Calculated properties

crystal & space group & system & functional & remark & result \\
\hline
monoclinic Y$_4$S$_5$Te & C2/m & - & HSE06 hybrid DFT & - & calculated smallest direct gap 1.147 eV; m$_h$* (harmonic average over directions) 0.581 m0 \\
tetragonal Be$_2$SSe & P$\bar{4}$m2 & uniaxial [110] strain of -1.6% & r2SCAN meta-GGA & - & calculated smallest direct gap 3.181 eV \\
trigonal Mg$_5$HgS$_3$Se$_3$ & P3m1 & - & DD-RSH-CAM & - & calculated smallest direct gap 3.024 eV \\
hexagonal LuCsO$_2$ & P6$_3$/mmc & lattice fixed to that of RbLuO$_2$ & HSE06 hybrid DFT & - & calculated smallest direct gap 4.491 eV \\
tetragonal K$_2$Mg$_2$SbBi & P4mm & - & vdW-DF & - & calculated smallest direct gap 0.813 eV \\
tetragonal ZnNa$_2$SiS$_4$ & I$\bar{4}$ & - & DFT-LDA & - & calculated smallest direct gap 3.108 eV \\
tetragonal LuYPSbO$_8$ & I$\bar{4}$m2 & lattice fixed to that of YLuPAsO$_8$ & HISS & - & calculated smallest direct gap 6.326 eV \\
rhombohedral YCsS$_2$ & R3m & - & OFR2 & - & calculated smallest direct gap 2.934 eV \\
orthorhombic Cd$_3$STe$_2$ & Cmc2$_1$ & lattice fixed to that of Hg$_3$STe$_2$ & HSE06 hybrid DFT & - & calculated smallest direct gap 1.651 eV \\
tetragonal GaBP$_2$ & P$\bar{4}$m2 & +2.4% equibiaxial strain in (110), other strain components zero & PBE0 & - & calculated smallest direct gap 2.186 eV \\
Sc2InBN4 & Pm & - & HSE06 hybrid DFT & - & calculated smallest direct gap 2.177 eV \\
tetragonal AlBiO$_2$S & P4mm & - & HSE06 hybrid DFT & - & calculated smallest direct gap 4.026 eV \\
SnTiS2Se2 & P3m1 & at 4 GPa & r2SCAN+rVV10 & doubtful: the gap is so narrow that the bands may be crossed or inverted & calculated smallest direct gap 0.266 eV \\
NaRb2TlF6 & R-3 & -2.25% biaxial strain in the (0001) plane, other dimensions held & r2SCAN meta-GGA & - & calculated smallest direct gap 4.514 eV \\
monoclinic TeSe$_2$ & C2/m & - & HSE06+D3(BJ) & doubtful: it relaxed to a cell whose proportions differ from the given one's by over 8% & calculated smallest direct gap 0.895 eV \\
In4AlPSb4 & I-4m2 & - & HSE06 hybrid DFT & - & calculated smallest direct gap 0.600 eV; m$_h$* (harmonic average over directions) 0.096 m0 \\